Calculated properties

amorphous In-Ga-Zn oxide (In:Ga:Zn = 5:1:3), In atom (bonded to 6 O; 2.60 Å from the defect) at interstitial H (charge +1; as a hydroxyl; nearest metals Zn at 2.3 Å, Zn at 2.6 Å, In at 2.6 Å, In at 2.6 Å and Ga at 2.8 Å) | HSE06 on r2SCAN geometries (remark: such values missed their lab check, which had only other elements; a learned potential made the glass) | quadrupole coupling C_Q of ¹¹⁵In: 135 MHz
amorphous In₂O₃, In atom (bonded to 6 O at 2.09 to 2.36 Å), sample 1, generated by quenching, no defect introduced | r2SCAN with semicore states (remark: such values missed their lab check, which had only other elements; a learned potential made the glass; the sign means little, as η is near 1) | quadrupole coupling C_Q of ¹¹⁵In: 164 MHz
amorphous In-Ga-Zn oxide (In:Ga:Zn = 2:1:1), In atom (bonded to 6 O at 2.06 to 2.53 Å), defect-free, quenched sample 6 | HSE06 on r2SCAN geometries (remark: such values missed their lab check, which had only other elements; a learned potential made the glass) | quadrupole coupling C_Q of ¹¹⁵In: -292 MHz
indium gallium oxide (amorphous, 3 In per 1 Ga), In atom (bonded to 6 O; 3.93 Å from the defect) at interstitial H (charge +1; as a hydroxyl; nearest metals In at 2.6 Å, In at 2.7 Å, In at 2.8 Å, Ga at 2.9 Å and In at 3.5 Å) | r²SCAN (remark: such values missed their lab check, which had only other elements; a learned potential made the glass) | quadrupole coupling C_Q of ¹¹⁵In: -234 MHz | field-gradient asymmetry η: 0.49
amorphous In-Zn oxide (In:Zn = 2:1), In atom (bonded to 6 O; 2.57 Å from the defect) at interstitial H (charge -1; as a hydroxyl; nearest metals Zn at 2.2 Å, In at 2.6 Å, Zn at 2.9 Å, In at 3.1 Å and In at 3.1 Å) | LAK on r2SCAN geometries (remark: such values missed their lab check, which had only other elements; a learned potential made the glass; the structure isn't a minimum in HSE06; it may ionize in a larger cell; metals trap two of the electrons, and in HSE06 such forms are almost never as stable as charge +1; includes a lasting rearrangement of the glass; the sign means little, as η is near 1) | quadrupole coupling C_Q of ¹¹⁵In: -151 MHz
amorphous In-Ga-Zn-O (In:Ga:Zn = 2:1:2), In atom (bonded to 4 O; 3.45 Å from the defect) at an O vacancy holding one H (charge -1; as H on metal; the missing O was bonded to 1 In, 1 Ga and 1 Zn; nearest metals Ga at 1.9 Å, Zn at 1.9 Å, In at 2.2 Å, In at 3.5 Å and Ga at 3.5 Å) | LAK on r2SCAN geometries (remark: such values missed their lab check, which had only other elements; a learned potential made the glass; it may ionize in a larger cell; metals trap two of the electrons, and in HSE06 such forms are almost never as stable as charge +1) | quadrupole coupling C_Q of ¹¹⁵In: 320 MHz
indium gallium oxide (amorphous, 2 In per 1 Ga), In atom (bonded to 5 O; 3.34 Å from the defect) at interstitial H (charge -1; as H on metal; nearest metals In at 1.9 Å, In at 1.9 Å, Ga at 2.5 Å, Ga at 2.6 Å and In at 3.2 Å) | LAK on r2SCAN geometries (remark: such values missed their lab check, which had only other elements; a learned potential made the glass; usually not the lowest form at this charge; includes a lasting rearrangement of the glass) | quadrupole coupling C_Q of ¹¹⁵In: 127 MHz
amorphous InGaZnO₄ with a low mass density of 5.24 g cm⁻³, In atom (bonded to 5 O; 3.08 Å from the defect) at interstitial H (charge -1; as H on metal; nearest metals Zn at 1.8 Å, In at 1.9 Å, In at 2.8 Å, Ga at 2.8 Å and In at 3.1 Å) | HSE06 on r2SCAN geometries (remark: such values missed their lab check, which had only other elements; a learned potential made the glass; usually not the lowest form at this charge) | quadrupole coupling C_Q of ¹¹⁵In: -238 MHz
amorphous In-Ga-Zn oxide (In:Ga:Zn = 4:2:3), In atom (bonded to 5 O; 3.76 Å from the defect) at an O vacancy holding one H (charge +1; as H on metal; the missing O was bonded to 3 In; nearest metals In at 2.0 Å, In at 2.5 Å, Zn at 2.8 Å, In at 2.9 Å and In at 3.3 Å) | HSE06 on r2SCAN geometries (remark: such values missed their lab check, which had only other elements; a learned potential made the glass) | quadrupole coupling C_Q of ¹¹⁵In: -260 MHz
amorphous In-Ga-Zn-O (In:Ga:Zn = 5:1:6), In atom (bonded to 5 O at 2.05 to 2.44 Å), sample 2, generated by quenching, no defect introduced | LAK on r2SCAN geometries (remark: such values missed their lab check, which had only other elements; a learned potential made the glass) | quadrupole coupling C_Q of ¹¹⁵In: 255 MHz
indium zinc oxide (amorphous, 1 In per 1 Zn), In atom (bonded to 4 O at 2.02 to 2.16 Å), sample 2, generated by quenching, no defect introduced | r2SCAN with semicore states (remark: such values missed their lab check, which had only other elements; a learned potential made the glass) | quadrupole coupling C_Q of ¹¹⁵In: 305 MHz
amorphous In-Ga-Zn oxide (In:Ga:Zn = 2:2:1), In atom (bonded to 5 O; 2.81 Å from the defect) at interstitial H (charge +1; as a hydroxyl; nearest metals In at 2.6 Å, In at 2.8 Å, In at 2.9 Å, In at 3.0 Å and Ga at 3.1 Å) | r²SCAN (remark: such values missed their lab check, which had only other elements; a learned potential made the glass) | quadrupole coupling C_Q of ¹¹⁵In: 160 MHz | field-gradient asymmetry η: 0.51
amorphous In-Ga-Zn-O (In:Ga:Zn = 4:1:1), In atom (bonded to 6 O; 3.68 Å from the defect) at an O vacancy (charge 0; the missing O was bonded to 3 In and 1 Zn; nearest metals Zn at 1.9 Å, In at 2.0 Å, In at 2.1 Å, In at 2.3 Å and In at 3.7 Å) | HSE06 on r2SCAN geometries (remark: such values missed their lab check, which had only other elements; a learned potential made the glass; it may ionize in a larger cell) | quadrupole coupling C_Q of ¹¹⁵In: 111 MHz
amorphous In-Ga-Zn-O (In:Ga:Zn = 3:1:2), In atom (bonded to 5 O; 3.86 Å from the defect) at an O vacancy holding two H (charge +2; as one H on metal and a hydroxyl; the missing O was bonded to 2 In and 1 Ga; nearest metals In at 2.1 Å, In at 2.4 Å, Ga at 2.4 Å, Ga at 3.2 Å and Zn at 3.5 Å) | LAK on r2SCAN geometries (remark: such values missed their lab check, which had only other elements; a learned potential made the glass) | quadrupole coupling C_Q of ¹¹⁵In: 147 MHz
amorphous In-Ga-Zn-O (In:Ga:Zn = 3:1:1), In atom (bonded to 5 O; 3.13 Å from the defect) at interstitial H (charge +1; as a hydroxyl; nearest metals Zn at 2.4 Å, In at 2.6 Å, Ga at 2.7 Å, In at 3.1 Å and In at 3.1 Å) | HSE06 on r2SCAN geometries (remark: such values missed their lab check, which had only other elements; a learned potential made the glass; the sign means little, as η is near 1) | quadrupole coupling C_Q of ¹¹⁵In: -249 MHz
indium gallium oxide (amorphous, 1 In per 1 Ga), In atom (with a share of the trapped electrons; neighbours O at 2.06, 2.11 and 2.17 Å; nearest metal In at 2.70 Å; 5.11 Å from the defect) at interstitial H (charge -1; as a hydroxyl; nearest metals In at 2.6 Å, In at 2.7 Å, Ga at 2.8 Å, In at 2.8 Å and In at 3.0 Å) | r²SCAN (remark: such values missed their lab check, which had only other elements; a learned potential made the glass; the structure isn't a minimum in HSE06; metals trap two of the electrons, and in HSE06 such forms are almost never as stable as charge +1; includes a lasting rearrangement of the glass) | quadrupole coupling C_Q of ¹¹⁵In: -335 MHz | field-gradient asymmetry η: 0.84
amorphous In-Ga-Zn-O (In:Ga:Zn = 1:3:2), In atom (with a share of the trapped electrons; neighbours O at 2.13, 2.17 and 2.17 Å; nearest metal Ga at 2.63 Å; 3.52 Å from the defect) at interstitial H (charge -1; as a hydroxyl; nearest metals Zn at 2.6 Å, Ga at 2.6 Å, Ga at 2.7 Å, In at 3.3 Å and In at 3.3 Å) | HSE06 on r2SCAN geometries (remark: such values missed their lab check, which had only other elements; a learned potential made the glass; metals trap two of the electrons, and in HSE06 such forms are almost never as stable as charge +1) | quadrupole coupling C_Q of ¹¹⁵In: -362 MHz | field-gradient asymmetry η: 0.74
amorphous In-Ga-Zn-O (In:Ga:Zn = 10:1:1), In atom (bonded to 4 O; to 5 O without the defect; 2.58 Å from the defect) at an O vacancy (charge +2; the missing O was bonded to 3 In; nearest metals In at 2.4 Å, In at 2.6 Å, In at 2.9 Å, In at 2.9 Å and Zn at 3.2 Å) | LAK on r2SCAN geometries (remark: such values missed their lab check, which had only other elements; a learned potential made the glass) | quadrupole coupling C_Q of ¹¹⁵In: -311 MHz
amorphous In-Ga-Zn oxide (In:Ga:Zn = 2:1:3), In atom (bonded to 5 O; 2.61 Å from the defect) at an O vacancy holding two H (charge +2; as one H on metal and a hydroxyl; the missing O was bonded to 1 In and 3 Zn; nearest metals Zn at 1.7 Å, Zn at 2.2 Å, Zn at 2.2 Å, In at 2.5 Å and Zn at 3.0 Å) | r²SCAN (remark: such values missed their lab check, which had only other elements; a learned potential made the glass) | quadrupole coupling C_Q of ¹¹⁵In: -220 MHz | field-gradient asymmetry η: 0.56